Calculations on Rb2NbCl4Br2 (No. 139) with DFT (r2SCAN) yield a compression modulus of 15 GPa.
Calculations on In3BN4 (P63mc) with DFT-PBEsol yield a compression modulus of 170 GPa.
Calculations on HfPdAu2 (Pmmn) with DFT-PBEsol yield a compression modulus of 184 GPa.
With hybrid DFT (HSE06), we obtain for KNaLi4Ag2I8 (Cm) a compression modulus of 15 GPa.
Calculations on CoCu2Al4 (No. 12) with EAM (force field) (remark: doubtful: it relaxed to a cell whose proportions differ from the given one's by over 8%) yield a compression modulus of 99 GPa.
Calculations on ScSbSe2Te (No. 8) with rVV10 yield a compression modulus of 35 GPa.
Calculations on Li5Y3 (Amm2) with DFT (r2SCAN) (remark: doubtful) yield a compression modulus of 24 GPa.
Calculations on V4Fe3CoPt2Ni6 (No. 5) with MACE-MPA-0 (machine-learned potential) yield a compression modulus of 202 GPa.
Calculations on HgZnTe2 (No. 156) with MACE-MPA-0 (machine-learned potential) yield a compression modulus of 39 GPa.
Calculations on Ba3Sr2Ca (No. 6) with hybrid DFT (HSE06) yield a compression modulus of 10 GPa.
Calculations on Ta2WB6 (No. 166) with DFT-PBEsol yield a compression modulus of 318 GPa.
With PET-OMAD-S (machine-learned potential), we obtain for Ag3Cu (No. 187) a compression modulus of 121 GPa.
Calculations on MnGaAl (No. 38) with MACE-MPA-0 (machine-learned potential) yield a compression modulus of 86 GPa.
With PET-MAD-S 1.6 (machine-learned potential), we obtain for Ti2PdCu2 (No. 129) a compression modulus of 138 GPa.
With DFT-PBEsol, we obtain for Co2PtTe6 (No. 162) a compression modulus of 65 GPa.
With MACE-MPA-0 (machine-learned potential), we obtain for Au3Ag7 (No. 12) a compression modulus of 94 GPa.
Calculations on AgCu (No. 65) with EAM (force field) yield a compression modulus of 126 GPa.
With PET-OMAD-S (machine-learned potential), we obtain for Ru3RhAl4 (No. 139) a compression modulus of 201 GPa.
With SevenNet-l3i5 (machine-learned potential), we obtain for Ti2W2CrMoCo10 (No. 44) a compression modulus of 223 GPa.
With PET-OMat-S (machine-learned potential), we obtain for HfTaSb2 (No. 4) a compression modulus of 122 GPa.
With PET-OMat-S (machine-learned potential), we obtain for zinc molybdate (No. 12) a compression modulus of 90 GPa.
Calculations on CoCrAs2 (No. 31) with MACE-MPA-0 (machine-learned potential) yield a compression modulus of 113 GPa.
Calculations on Ti4VGe3 (No. 140) with PET-OMAD-S (machine-learned potential) yield a compression modulus of 141 GPa.
With DFT (r2SCAN), we obtain for Sc3Sn (No. 221) a compression modulus of 67 GPa.